First-principles data

DFT-r2SCAN run on HfTi2V6Mn3 in Immm, -3.6% biaxial strain in the (001) plane, other dimensions held finished: lowest zone-centre optic mode frequency (negative when imaginary) = 145.1 1/cm
DFT-PBEsol run on zincblende cadmium(II) selenide in F4̄3m, cubic, (110) in-plane biaxial strain of -3% finished: lowest zone-centre optic mode frequency (negative when imaginary) = 172.3 1/cm
DFT-PBEsol run on LiAgSc2Se3Te in P1 finished: lowest zone-centre optic mode frequency (negative when imaginary) = 31.37 1/cm, mean electronic dielectric constant ε∞ = 6.750, long-wavelength index of refraction (isotropic average) = 2.598
DFT-PBEsol run on wurtzite MgSe in P63mc, +2% biaxial strain in the (0001) plane, other dimensions held finished: lowest zone-centre optic mode frequency (negative when imaginary) = 58.62 1/cm, mean electronic dielectric constant ε∞ = 4.764, long-wavelength index of refraction (isotropic average) = 2.183, birefringence (ne − no) = 0.031 [experimental value: unstrained MgSe (phase not stated): refractive index 2.44 (at 589 nm); unstrained MgSe (rock-salt, Fm-3m): electronic permittivity 5.95]
DFT-PBEsol run on BiSr₂SbO₆ in R3̄, rhombohedral finished: lowest zone-centre optic mode frequency (negative when imaginary) = 73.20 1/cm
DFT-r2SCAN run on ZnAuLaP₂ in P3m1, trigonal, cell parameters taken from LaAuZnAs₂ finished: lowest zone-centre optic mode frequency (negative when imaginary) = 54.36 1/cm
PET-OMAD-S (machine-learned potential) run on TiV2SiC4 in P3m1 finished: lowest zone-centre optic mode frequency (negative when imaginary) = 96.16 1/cm
DFT-r2SCAN run on Al₃BN₂P₂ in P4̄m2, tetragonal, (001) in-plane biaxial strain of +1.6% finished: lowest zone-centre optic mode frequency (negative when imaginary) = 187.9 1/cm
DFT-PBEsol run on HgMg₂STe₂ in Imm2, orthorhombic finished: lowest zone-centre optic mode frequency (negative when imaginary) = 24.43 1/cm
DFT-r2SCAN run on CsCu2BiCl6 in R-3 finished: lowest zone-centre optic mode frequency (negative when imaginary) = 23.17 1/cm, mean electronic dielectric constant ε∞ = 3.291, long-wavelength index of refraction (isotropic average) = 1.814, birefringence (ne − no) = -0.308
MACE-MPA-0 (machine-learned potential) run on Au₂Pt₃ in R3̄m, rhombohedral, +4.5% shear deformation between [112̄0] and [0001] finished: lowest zone-centre optic mode frequency (negative when imaginary) = 27.37 1/cm
DFT-PBEsol run on CrNi2Ag in P4/mmm finished: lowest zone-centre optic mode frequency (negative when imaginary) = 105.1 1/cm
HSE12 run on PtBa₂O₄ in Pbam, orthorhombic finished: lowest zone-centre optic mode frequency (negative when imaginary) = 56.06 1/cm
r2SCAN+D3(BJ) run on TiZrHfS₆ in P3m1, trigonal, uniaxial strain ∥ [112̄0]: +0.75% (remark: doubtful) finished: lowest zone-centre optic mode frequency (negative when imaginary) = 22.83 1/cm
DFT-r2SCAN run on PdPt2Bi2 in R-3m, +2% biaxial strain in the (0001) plane finished: lowest zone-centre optic mode frequency (negative when imaginary) = 68.53 1/cm
SevenNet-0+D3(BJ) (machine-learned potential) run on lanthanum orthoniobate in F4̄3m, cubic finished: lowest zone-centre optic mode frequency (negative when imaginary) = 49.82 1/cm
DFT-PBEsol run on ZrHfY₄N₆ in C2/m, monoclinic, (001) in-plane biaxial strain of -2.4% finished: lowest zone-centre optic mode frequency (negative when imaginary) = 134.2 1/cm
PET-OMAD-S+D3(BJ) (machine-learned potential) run on BAl₄As₄Sb in I4̄m2, tetragonal, +1.5% shear deformation between [100] and [001] finished: lowest zone-centre optic mode frequency (negative when imaginary) = 50.43 1/cm
DFT-PBEsol run on CoTe₅ in P2/m, monoclinic, at 2 GPa finished: lowest zone-centre optic mode frequency (negative when imaginary) = -58.19 1/cm
PET-OMAD-S (machine-learned potential) run on MgZn5Te6 in P3m1 finished: lowest zone-centre optic mode frequency (negative when imaginary) = 23.44 1/cm
DFT-PBEsol run on Mg2HgZnTe4 in Pmm2, +0.8% biaxial strain in the (100) plane finished: lowest zone-centre optic mode frequency (negative when imaginary) = 26.01 1/cm
DFT-PBEsol run on Ba₂PBr in R3̄m, rhombohedral, cell parameters taken from Ba₂PCl finished: lowest zone-centre optic mode frequency (negative when imaginary) = 82.40 1/cm
Hartree-Fock run on Hf₂FeLiO₆ in R3, rhombohedral finished: lowest zone-centre optic mode frequency (negative when imaginary) = 132.5 1/cm
rVV10 run on YTeBr in Pmmn, +1% biaxial strain in the (001) plane finished: lowest zone-centre optic mode frequency (negative when imaginary) = 47.29 1/cm
DFT-PBEsol run on GaIrSr₂ in R3m, rhombohedral finished: lowest zone-centre optic mode frequency (negative when imaginary) = 75.94 1/cm, basal-plane ρe-ph at 300 K = 29.93 micro-ohm cm, phonon-limited resistivity along the c axis at 300 K = 40.28 micro-ohm cm, electron-phonon coupling strength λ = 0.324, electronic MFP λe (T = 300 K) = 8.164 nm
DFT-r2SCAN run on Hg₃CdRh₂ in Cmmm, orthorhombic finished: lowest zone-centre optic mode frequency (negative when imaginary) = 57.65 1/cm
DFT-HSE06 run on RuSn2 in I4/mcm, +1% biaxial strain in the (110) plane finished: lowest zone-centre optic mode frequency (negative when imaginary) = 88.79 1/cm
SevenNet-0 (machine-learned potential) run on YSbSe in I4/mmm, tetragonal finished: lowest zone-centre optic mode frequency (negative when imaginary) = 33.92 1/cm
optB88-vdW run on zirconium disulphide in R3̄m, rhombohedral, cell parameters taken from ZrSe₂ finished: lowest zone-centre optic mode frequency (negative when imaginary) = 124.5 1/cm
DFT-PBEsol run on FeIr7 in Fm-3m (remark: not the ground state) finished: lowest zone-centre optic mode frequency (negative when imaginary) = 82.07 1/cm
DFT-HSE06 run on InLuSe₂ in R3m, rhombohedral finished: lowest zone-centre optic mode frequency (negative when imaginary) = 39.16 1/cm
DFT-HSE06 run on Y2B in R-3m, on the lattice of Y2C finished: lowest zone-centre optic mode frequency (negative when imaginary) = -192.0 1/cm